At the PET-OMAD-S (machine-learned potential) level, Ga2BAs2Sb (I-4m2, no. 119) shows a Voigt–Reuss–Hill shear modulus of 38.74 GPa, a Young's modulus (Voigt–Reuss–Hill average) of 99.03 GPa, an elastic tensor component C11 of 121.5 GPa, an elastic tensor component C12 of 45.88 GPa, an elastic tensor component C13 of 52.44 GPa and an elastic tensor component C33 of 125.2 GPa.